Calculated properties

Within PET-OMat-S (machine-learned potential), magnesium germanium nitride in I-42d is found to have a lowest Γ-point phonon frequency excluding acoustic modes (imaginary reported as negative) of 245.2 cm⁻¹, a lattice thermal conductivity (κ_xx + κ_yy + κ_zz)/3 at 300 K of 52.53 W/m-K, a phonon thermal conductivity perpendicular to the c-axis at 300 K of 52.23 W/m-K, a κ_L along the c axis at 300 K of 53.12 W/m-K and a κ_l,avg (300 K, no isotope scattering) of 57.96 W/m-K.
Sc₂AlN₃ in Pmmn was studied in GGA-PBEsol (remark: doubtful), where its lowest Γ-point phonon frequency excluding acoustic modes (imaginary reported as negative) equals 110.4 cm⁻¹.
Zr2Ge in P4/nmm was studied in PET-MAD-S 1.6 (machine-learned potential), where its lowest Γ-point phonon frequency excluding acoustic modes (imaginary reported as negative) equals 96.00 cm⁻¹.
InAl₄N₅ in Imm2 (biaxial ε_∥ = -1%, (001) plane) was studied in GGA-PBEsol, where its lowest Γ-point phonon frequency excluding acoustic modes (imaginary reported as negative) equals 117.6 cm⁻¹, its lattice thermal conductivity (κ_xx + κ_yy + κ_zz)/3 at 300 K equals 80.03 W/m-K and its κ_l,avg (300 K, no isotope scattering) equals 80.33 W/m-K.